Computed values

crystal; symmetry; theory; result
Mn4AlSnGe; P4mm; r2SCAN meta-GGA; "theoretical density 6.60 g/cm³; formation energy with respect to competing phases 72 meV/atom; E_coh 3.49 eV per atom; Fermi-level density of states 0.47 per eV per atom"
Fe8Al; R-3; r2SCAN meta-GGA; "theoretical density 7.36 g/cm³; formation energy with respect to competing phases 1 meV/atom; E_coh 4.64 eV per atom; Fermi-level density of states 0.50 per eV per atom"
cubic Bi2Mg9Te6; I213, no. 199; r²SCAN+rVV10; "theoretical density 4.34 g/cm³; formation energy with respect to competing phases 139 meV/atom; E_coh 2.82 eV per atom"
TbInSb2; P21/m; r²SCAN+rVV10; "theoretical density 7.97 g/cm³; formation energy with respect to competing phases 85 meV/atom; Fermi-level density of states 0.20 per eV per atom"
monoclinic SrW4Ge; P21/m, no. 11; r2SCAN meta-GGA; "theoretical density 11.88 g/cm³; formation energy with respect to competing phases 93 meV/atom; E_coh 6.40 eV per atom; Fermi-level density of states 0.40 per eV per atom"
triclinic SrCuS2O6; P-1, no. 2; r2SCAN meta-GGA; "theoretical density 3.37 g/cm³; formation energy with respect to competing phases 69 meV/atom; E_coh 4.64 eV per atom"
orthorhombic ScMg3TiSb4; Pmn21, no. 31; r²SCAN+rVV10; "theoretical density 4.83 g/cm³; formation energy with respect to competing phases 146 meV/atom; E_coh 3.37 eV per atom; Fermi-level density of states 0.21 per eV per atom"
orthorhombic WNi3P5; Imm2, no. 44; r²SCAN+rVV10; "theoretical density 6.92 g/cm³; formation energy with respect to competing phases 280 meV/atom; E_coh 4.75 eV per atom; Fermi-level density of states 0.30 per eV per atom"